First-principles data

crystal & case & theory & result \\
\hline
gaseous BrF5 & name: bromine pentafluoride & ωB97X-D3(BJ) & Hirshfeld atomic charge of Br 0.81 e; lowest F Hirshfeld atomic charge -0.18 e; maximum F partial atomic charge (Hirshfeld) -0.09 e \\
gaseous BrF3⁺ & doublet, cation of: bromine trifluoride & ωB97X-D3(BJ) & Hirshfeld atomic charge of Br 1.00 e; lowest F Hirshfeld atomic charge -0.02 e; maximum F partial atomic charge (Hirshfeld) 0.04 e; Hirshfeld spin population on the Br atom 0.53; lowest Hirshfeld spin population among the fluorine atoms 0.06; highest fluorine atomic spin population (Hirshfeld) 0.21 \\